DFT results

| compound | system | theory | remark | result |
|---|---|---|---|---|
| Si–O bond cleavage in Si(OSiH3)2F-OSiH3 (a cluster model of SiO2) by H3PO4 together with H3O⁺ in aqueous solution | 3 more waters included explicitly, 1 mol dm⁻³ etchant with its components already associated, proceeds associatively | ωB97M-V/SMD//B3LYP-D4 | this method missed its lab check | ΔG‡ at 25 °C (maximum rise in G from the reactants or any prior minimum) 69.0 kJ mol⁻¹; common logarithm of the transition-state theory (TST) rate per bond per second with 1 molar pre-associated etchant at 25 °C 0.7 |
| reaction of In(OH)2(H2O)-OZn(OH)(H2O)2 with H3PO4 in water breaking the In-O bond (cluster model of an In, Ga, Zn or Sn oxide such as IGZO or ITO) | 1 M etchant, 3 more waters treated explicitly, bond from the metal to the incoming group forms first | PBE0-D3(BJ)/SMD//B3LYP-D4 | this method missed its lab check; the metal has fewer neighbors than in many solids, so may react far more easily than its film; the metal may hold too few waters; ωB97M-V's barriers on metals are below measured ones; forms with a further bridge, which can be much lower, were left out | Δ‡G at 25 °C (greatest increase from the reactants or any preceding local minimum, counting those off the path) 28.7 kJ mol⁻¹; decadic logarithm of the Eyring–Polanyi rate per bond in s⁻¹ at 25 °C with etchant at 1 mol dm⁻³ 7.8 |
| HF-mediated Si–N bond cleavage in the Si(NH2)3-NH2 cluster model of SiN_x in water | 1 further explicit water, [etchant] = 1 M, associative path, not the lowest found | ωB97M-V/SMD//B3LYP-D4 | this method missed its lab check; ωB97M-V's Si-N barriers are far below those from measured etch rates | ΔG‡ at 25 °C (maximum rise in G from the reactants or any prior minimum) 15.9 kJ mol⁻¹ |
| the aqueous oxidation of the Si-C bond of Si(OH)F2-CH3 (a cluster model of a low-k organosilicate) by H2SO5 | 3 further explicit waters, etchant at 1 mol/L, its parts already together, multistep oxidation | ωB97M-V/SMD//B3LYP-D4 | this method missed its lab check; B3LYP-D4 and ωB97M-V disagree, so the saddle may be misplaced; probably too high, as this functional overestimates saddles with a long O-O bond | ΔG‡ at 25 °C (maximum rise in G from the reactants or any prior minimum) 153.9 kJ mol⁻¹; common logarithm of the transition-state theory (TST) rate per bond per second with 1 molar pre-associated etchant at 25 °C -14.2 |
| Ge-O bond breaking by HF2⁻(aq) in GeO2 modeled as a Ge(OGeH3)(OH)2-OGeH3 cluster | associative pathway, 3 additional explicit waters, etchant concentration 1 mol/L | PBE0-D3(BJ)/SMD//B3LYP-D4 | this method missed its lab check | ΔG‡ at 25 °C (maximum rise in G from the reactants or any prior minimum) 36.3 kJ mol⁻¹; decadic logarithm of the Eyring–Polanyi rate per bond in s⁻¹ at 25 °C with etchant at 1 mol dm⁻³ 6.4 |
| aqueous Ge(OH)3-OSiH3 + H3PO4 reaction (Ge–O cleavage, SiGe oxide cluster model) | 1 extra explicit H2O, 1 M etchant, associative mechanism | ωB97M-V/C-PCM//B3LYP-D4 | this method missed its lab check | ΔG‡ at 25 °C (maximum rise in G from the reactants or any prior minimum) 38.6 kJ mol⁻¹; decadic logarithm of the Eyring–Polanyi rate per bond in s⁻¹ at 25 °C with etchant at 1 mol dm⁻³ 6.0 |
| oxidative attack of aqueous H2O2, accompanied by the F⁻ ion, on the Ge–Si bond of the SiGe model cluster GeH(SiH3)(OH)-SiH3 | stepwise oxidation mechanism, with 3 additional explicit waters, etchant as a preformed complex at 1 M | r²SCAN-D4/SMD//B3LYP-D4 | this method missed its lab check; ωB97M-V's barriers for Ge and SiGe are far above those from measured etch rates | ΔG‡ at 25 °C (maximum rise in G from the reactants or any prior minimum) 57.4 kJ mol⁻¹; common logarithm of the transition-state theory (TST) rate per bond per second with 1 molar pre-associated etchant at 25 °C 2.7 |
| Si-O bond cleavage in Si(CH2OH)(OH)2-OSiH3 by HF2⁻ in water (cluster model of a low-k film or silane monolayer) | associative pathway, 3 additional explicit waters, etchant concentration 1 mol/L | ωB97M-V/C-PCM//B3LYP-D4 | this method missed its lab check | ΔG‡ at 25 °C (maximum rise in G from the reactants or any prior minimum) 40.0 kJ mol⁻¹; decadic logarithm of the Eyring–Polanyi rate per bond in s⁻¹ at 25 °C with etchant at 1 mol dm⁻³ 5.8 |